DFT results

crystal  symmetry  method  nearest neighbours (Si–Si) [Å]  nearest neighbours (Al–Si) [Å]  nearest neighbours (Tm–Si) [Å]
Tm2Al3Si2  C2/m, no. 12  r²SCAN  2.36  2.58  2.84